Calculated properties

[r2SCAN+rVV10] titanium-doped HfO2 in the polar Pca2_1 phase, Ti on 6.25% of cation sites, clamped to the polar phase's (001) plane at +1% biaxial strain, in its own lowest orientation, one quasi-random Hf30Ti2O64 cell: mean qB(Ti) = 2.36 e, mean qB(Hf) = 2.73 e, mean qB(O) = -1.35 e
[r2SCAN+rVV10] titanium-doped ZrO2 in the polar Pca2_1 phase, Ti on 12.5% of cation sites, clamped to the polar phase's (111) plane at -2% biaxial strain, in its own lowest orientation, one quasi-random Zr28Ti4O64 cell: mean qB(Ti) = 2.35 e, mean qB(Zr) = 2.69 e, mean qB(O) = -1.32 e